Calculated properties

rhombohedral GeTe / RPBE / calculated band gap: 0.6 eV [expt.: optical gap 0.8 eV (crystalline, approximate absorption edge, probably Burstein-shifted above the true gap)]
cubic BaTiO3 [Pm-3m] / GW (G0W0@PBEsol) / calculated band gap: 3.1 eV [expt.: band gap 3.41 eV (thermal gap from high-temperature equilibrium conductivity (above 600 C), conductivity minimum vs PO2)]
Mo3WS7Se [P3m1], +2% (0001) biaxial strain, out-of-plane dimension fixed / HSE06@PBE / calculated band gap: 0.8 eV
Co7Mo3Nb2W [R3m], +1.5% (11-20) biaxial strain / r²SCAN / calculated band gap: 0.0 eV
Pb2ZrTiO6 [P4mm] / HSE / calculated band gap: 2.9 eV
B2 ScRu / rVV10 / calculated band gap: 0.0 eV
Ni2PtPdCo2 [P3m1], ε_[0001] = +1.6%, uniaxial / GGA-PBE / calculated band gap: 0.0 eV
MnPBr [Pca2_1], AFM, alternating (001) planes / LDA / calculated band gap: 0.0 eV